DFT results

r2SCAN+rVV10 gives tetragonal (P4mm) PbTiO3(001) sandwiched between short-circuited Pt(001) electrodes (17 cation planes thick, ending in PbO, at -2% biaxial strain, fcc Pt strained to fit the film, abrupt single-domain model, at the interface that the polarization points toward) (remark: not checked against measurements) an interfacial Pb–Pt contact density (Pb in the film, Pt in the electrode) of 6.9 per nm², a smallest interatomic separation between film-side Pb and electrode-side Pt of 2.64 angstrom and an interatomic distance averaged over Pb(film)···Pt(electrode) contacts of 2.64 angstrom.